DFT results

Compound & Symmetry & Theory & Result \\
\hline
rhombohedral TiPdPtTe$_{3}$Se$_{3}$ & R3, rhombohedral & optB88-vdW & highest zone-centre vibration of the computed cell 244.2 cm⁻¹ \\
monoclinic Nb$_{2}$Co$_{2}$NiAl & P2/m, monoclinic & SevenNet-l3i5 (machine-learned potential) & highest zone-centre vibration of the computed cell 382.8 cm⁻¹ \\
tetragonal LaYO$_{2}$F$_{2}$ & P4mm, tetragonal & PBEsol & highest zone-centre vibration of the computed cell 573.8 cm⁻¹ \\
tetragonal Al$_{2}$Te$_{5}$ & I4/m, tetragonal & PBEsol & highest zone-centre vibration of the computed cell 335.5 cm⁻¹ \\
cubic Cs$_{2}$NaIrCl$_{6}$ & Fm$\bar{3}$m, cubic & PBEsol & highest zone-centre vibration of the computed cell 335.6 cm⁻¹; Poisson's ratio (Hill average) 0.271; longitudinal speed of sound in a polycrystal 3.064 km/s; transverse speed of sound in a polycrystal 1.718 km/s; elastic Debye temperature 190.7 K \\
monoclinic CoNi$_{5}$ & P2/m, monoclinic & MEAM (force field) & highest zone-centre vibration of the computed cell 320.8 cm⁻¹ \\
monoclinic germanium(IV) sulfide (GeS$_{2}$) & P2$_{1}$/c, monoclinic & r²SCAN+D3(BJ) & highest zone-centre vibration of the computed cell 436.3 cm⁻¹ \\
Rb4IBr3F4 & Amm2 & HSE06 & highest zone-centre vibration of the computed cell 288.4 cm⁻¹; energy of mixing from RbBrF and RbIF in the I4/mmm structure -7.102 meV/atom \\
monoclinic Li$_{3}$H$_{3}$ICl$_{2}$Br$_{3}$ & Cm, monoclinic & r2SCAN & highest zone-centre vibration of the computed cell 2614 cm⁻¹; energy of mixing from LiHClBr and LiHIBr in the Cm structure 4.189 meV/atom \\
trigonal Cd$_{6}$Se$_{5}$S & P31m, trigonal & r2SCAN & highest zone-centre vibration of the computed cell 261.8 cm⁻¹; energy of mixing from CdS and CdSe in the P63mc structure 1.754 meV/atom \\
cubic lead difluoride (PbF$_{2}$) & Fm$\bar{3}$m, cubic & PET-MAD-S 1.6 (machine-learned potential) & highest zone-centre vibration of the computed cell 316.5 cm⁻¹ \\
orthorhombic Cd$_{4}$SeS$_{3}$ & Amm2, orthorhombic & PBEsol & highest zone-centre vibration of the computed cell 299.2 cm⁻¹; energy of mixing from CdS and CdSe in the P42/mnm structure 4.582 meV/atom \\
monoclinic Ba$_{2}$H$_{2}$Br$_{3}$Cl & Pm, monoclinic & r2SCAN & highest zone-centre vibration of the computed cell 4378 cm⁻¹; energy of mixing from BaHBr2 and BaHCl2 in the P2/m structure 6.961 meV/atom \\
Ac₂SeSTe & P3m1, No. 156 & PBEsol & highest zone-centre vibration of the computed cell 234.7 cm⁻¹; energy of mixing from Ac2S2Te and Ac2Se2Te in the P-3m1 structure 13.88 meV/atom \\
Fr2RbBiH3F3 & Fmm2 & PET-MAD-S 1.6 (machine-learned potential) & highest zone-centre vibration of the computed cell 1384 cm⁻¹ \\
rhombohedral GaAl$_{3}$As$_{3}$Sb & R3m, rhombohedral & HSE06 & highest zone-centre vibration of the computed cell 379.2 cm⁻¹ \\